[r2SCAN+rVV10] Co_6 cluster on α-cristobalite SiO₂(101) (4.9 NH₂/nm²), lowest-energy 3D or upright configuration (remark: may include a change of the surface itself; the surface is metastable, as it has a lower form): shortest Co-Co distance within the cluster = 2.25 Å, shortest distance to a surface N atom = 2.10 Å, net Bader charge on the cluster = -0.06 e, net Hirshfeld spin moment on the cluster = 13.7 μB, adhesion energy against the free cluster frozen in this shape (positive if bound) = 2.14 eV
[r2SCAN+rVV10] Co_2 cluster on the clean α-MoO₃(010) surface, minimum-energy surface-parallel geometry (remark: may include a change of the surface itself; an atom lies within the surface; the flat form isn't level): shortest Co-Co distance within the cluster = 2.80 Å, shortest distance to a surface O atom = 1.80 Å, net Bader charge on the cluster = 2.14 e, net Hirshfeld spin moment on the cluster = 1.1 μB, adhesion energy against the free cluster frozen in this shape (positive if bound) = 6.51 eV
[r2SCAN+rVV10] Co_4 on bare wz-ZnO(101̄0), minimum-energy surface-parallel geometry (remark: the flat form isn't level): shortest Co-Co distance within the cluster = 2.23 Å, shortest distance to a surface O atom = 1.90 Å, net Bader charge on the cluster = 1.06 e, net Hirshfeld spin moment on the cluster = 9.4 μB, adhesion energy against the free cluster frozen in this shape (positive if bound) = 6.36 eV
[r2SCAN+rVV10] a 2-atom Co cluster on bare bixbyite In2O3(111), lowest form found, including any reaction with the surface (remark: it reacts with the surface, and a lower structure may well be missing): shortest Co-Co distance within the cluster = 2.43 Å, shortest distance to a surface O atom = 1.81 Å, net Bader charge on the cluster = 1.45 e, net Hirshfeld spin moment on the cluster = 3.9 μB, adhesion energy against the free cluster frozen in this shape (positive if bound) = 5.18 eV